| formula | symmetry | system | theory | result |
|---|---|---|---|---|
| BiCoO3 | Pnma | (100) surface | r2SCAN+U | ΔE_H* (anion site) -1.94 eV |
| Al5CeNi2 | No. 71 | - | DFT-r2SCAN | density 4.90 g/cm³; energy above the convex hull of competing phases -23 meV per atom; cohesive energy (E_coh) 4.52 eV/atom; electronic DOS g(E_F) 0.40 per eV per atom |